Simulation summary

## Mg4CdS5 (I-4m2), holes
r2SCAN + SOC results
peak relaxation-time-normalized power factor at 300 K: 16 ×10¹⁰ W/(m K² s)
peak relaxation-time-normalized power factor at 600 K: 29 ×10¹⁰ W/(m K² s)
peak relaxation-time-normalized power factor at 900 K: 40 ×10¹⁰ W/(m K² s)

## CuSi₂P₃ (Cc, monoclinic), conduction-band electrons
HSE06 + SOC results
peak relaxation-time-normalized power factor at 300 K with S at least 100 μV K⁻¹ in absolute value: 11 ×10¹⁰ W/(m K² s)

## CdAlBiTe (R3m), electrons
r2SCAN + SOC results
remark: The undoped crystal's own electrons and holes change the coefficient by 10 μV/K or more up to 10¹⁸ per cm³ at 600 K and up to 10¹⁸ at 900 K, and the second set's often at heavier doping and lower temperature too. Those values hang on the gap, and on giving electrons and holes the same relaxation time. r2SCAN can close a real gap. HSE06 gives these bands a gap of 0.08 eV
peak relaxation-time-normalized power factor at 900 K with S at least 100 μV K⁻¹ in absolute value: 5.7 ×10¹⁰ W/(m K² s)

## BaSrAuSb (F-43m), electrons
r2SCAN + SOC results
remark: The undoped crystal's own electrons and holes change the coefficient by 10 μV/K or more up to 10¹⁹ per cm³ at 900 K, and the second set's often at heavier doping and lower temperature too. Those values hang on the gap, and on giving electrons and holes the same relaxation time. r2SCAN usually makes a gap too narrow. HSE06 gives these bands a gap of 0.85 eV
peak relaxation-time-normalized power factor at 300 K: 25 ×10¹⁰ W/(m K² s)
peak relaxation-time-normalized power factor at 600 K: 78 ×10¹⁰ W/(m K² s)
peak relaxation-time-normalized power factor at 900 K: 120 ×10¹⁰ W/(m K² s)